Computed values

formula	space group	system	theory	remark	direction-averaged hole mass mh (harmonic mean) [mₑ]
tetragonal BiOBr	P4/nmm	-0.75% uniaxial strain along [100]	DFT-LDA	doubtful	1.023